Simulation summary

crystal & symmetry & method & remark & calculated absorption onset energy minus bandgap [eV] & direct-transition absorption onset at α = 10 × 10⁴ cm⁻¹ [eV] & linear absorption coefficient (direct transitions, 589 nm) [per μm] & photovoltaic efficiency limit of a 0.5 μm film from direct optical transitions [%] \\
\hline
PoS$_2$ & C2/m & r2SCAN+rVV10 shifted to the HSE06 gap & - & 0.58 & 2.30 & 0.00 & 13.0 \\
Ag$_3$Cd$_2$PuO$_6$ & C2/m & r2SCAN shifted to the HSE06 gap & - & 0.64 & 3.81 & 0.020 & 10.1 \\
Tl$_3$BiS$_3$ & P2$_1$/m & r2SCAN shifted to the HSE06 gap+SOC & - & 0.08 & 1.76 & 27 & 27.1 \\
Rb$_3$PrBi$_2$Se$_6$ & C2/m & r2SCAN+rVV10 shifted to the HSE06 gap & 4f levels left out & 0.36 & 3.01 & 0.00 & 5.1 \\
BaAgAsS$_3$ & C2/m & r2SCAN+rVV10 shifted to the HSE06 gap & - & 0.40 & 2.91 & 0.22 & 14.7 \\
BaCr$_2$H$_6$ & Cmmm & r2SCAN shifted to the HSE06 gap & - & 0.65 & 1.65 & 24 & 15.2 \\
ScNbNi2Sn2 & R3m & r2SCAN shifted to the HSE06 gap & - & 0.71 & 1.46 & 39 & 11.3 \\
Zr$_2$N$_2$Se & P-3m1 & r2SCAN shifted to the HSE06 gap & - & 1.68 & 3.13 & 0.00 & 2.3 \\